Computed values

HoNaCl₄ (P2/c, no. 13); r²SCAN+rVV10 (remark: 4f moments left out); magnetic moment: 0.00 μB/atom
PdNiLa₂ (Amm2, no. 38); r²SCAN; magnetic moment: 0.00 μB/atom
Rb4P2S6 (C2/m); r²SCAN; magnetic moment: 0.00 μB/atom
Ga₂RuMnLa₂ (P4̄m2, no. 115); r²SCAN; magnetic moment: 0.00 μB/atom
cadmium pyrovanadate (Cd₂V₂O₇) (Fd3̄m, no. 227); r²SCAN+rVV10; magnetic moment: 0.00 μB/atom
InNaK₂Br₆ (P2₁/c, no. 14); r²SCAN; magnetic moment: 0.00 μB/atom
HfLaKO₄ (P4̄2₁m, no. 113); r²SCAN; magnetic moment: 0.00 μB/atom
La₄Na₃K₃O₉ (R3m, no. 160); DFT-LDA; magnetic moment: 0.00 μB/atom
YAu2 (I4/mmm); r²SCAN+rVV10; magnetic moment: 0.00 μB/atom
LaPtSi (I41md); r²SCAN; magnetic moment: 0.00 μB/atom
A15 Mo₃Ge (Pm3̄n, no. 223); r²SCAN; magnetic moment: 0.00 μB/atom
rock-salt magnesium selenide; r²SCAN; magnetic moment: 0.00 μB/atom
Re₃W₃Zr₂Th (P3̄m1, no. 164); r²SCAN; magnetic moment: 0.00 μB/atom
Pd₈H (F4̄3m, no. 216); r²SCAN; magnetic moment: 0.25 μB/atom
Ba₂AgO₂I (R3̄m, no. 166); r²SCAN+rVV10; magnetic moment: 0.00 μB/atom
Sc₂CuPS₂ (R3m, no. 160); r²SCAN; magnetic moment: 0.00 μB/atom
NpLi₃O₅ (C2/m, no. 12); r²SCAN+rVV10; magnetic moment: 0.00 μB/atom
Cr2BrCl2F (Pm); r²SCAN+rVV10; magnetic moment: 0.00 μB/atom
AlRuY₂ (Fm3̄m, no. 225); r²SCAN; magnetic moment: 0.00 μB/atom
Mo₂SrN₃ (R3m, no. 160); r²SCAN+rVV10; magnetic moment: 0.00 μB/atom
Pt₂Lu₅Sb (I4/mcm, no. 140); r²SCAN; magnetic moment: 0.00 μB/atom
CsCl-type AlOs; GGA-PBE; magnetic moment: 0.00 μB/atom
Al₆NdLa₂ (P6/mmm, no. 191); r²SCAN (remark: 4f moments left out); magnetic moment: 0.00 μB/atom
BaSrCdF6 (P3m1); r²SCAN; magnetic moment: 0.00 μB/atom
Ga₉Zr₃H (P3̄m1, no. 164); r²SCAN; magnetic moment: 0.00 μB/atom
CuSrC (C2/m, no. 12); r²SCAN; magnetic moment: 0.00 μB/atom
Sn₂Zr (Fddd, no. 70); r²SCAN; magnetic moment: 0.00 μB/atom
Cs2PdPt2S4 (Fmmm); r²SCAN; magnetic moment: 0.00 μB/atom
TaHf₃ (Fm3̄m, no. 225); r²SCAN; magnetic moment: 0.04 μB/atom
Pr3Pd6Ga2 (Im-3m); r²SCAN (remark: 4f moments left out); magnetic moment: 0.00 μB/atom
Ca11Te9Cl4 (R-3m); r²SCAN+rVV10; magnetic moment: 0.00 μB/atom
HfMg₃B₄ (P6̄m2, no. 187); r²SCAN; magnetic moment: 0.00 μB/atom